Simulation summary

At the r2SCAN level, B on Ga's site in α-Ga2O3 [R-3c] (remark: this charge state isn't settled) shows a nearest-neighbour distance d_NN of B (neighbour: O), charge +4 of 1.39 Å, a Δr(B) from the lattice site, q = +4 of 0.94 Å, a nearest-neighbour distance d_NN of B (neighbour: O), charge +3 of 1.43 Å, a Δr(B) from the lattice site, q = +3 of 0.83 Å, a nearest-neighbour distance d_NN of B (neighbour: O), charge +1 of 1.41 Å and a Δr(B) from the lattice site, q = +1 of 0.78 Å.